OFR2 run on Ti7WSi5Ge3 in Pm, neutral vacancy on the Ge sublattice (next to 2 Ge, 2 Si, 7 Ti and 1 W), pure-element reservoirs, 32-atom supercell (remark: doubtful: it includes the strain energy of another functional's geometry) finished: defect formation enthalpy ΔH_f = 1.71 eV
r2SCAN+D3(BJ) run on Rb2P3 in Fmmm, neutral vacancy on the P sublattice (site 2 of 2), 30 atoms per supercell finished: net spin magnetic moment per cell = 1 Bohr magnetons, highest spin magnetic moment among all atomic sites = 0.199 Bohr magnetons
DFT-r2SCAN run on Pb4Ag3LiTe4F4 in I-42m finished: cell volume per atom = 22.5 Å³ per atom
vdW-DF-cx run on Y2CuAl7 in P4mm, neutral Al-on-Y antisite (next to 16 Al), 30-atom cell finished: average DOS within approximately ±0.4 eV of the Fermi level = 0.355 states/eV per atom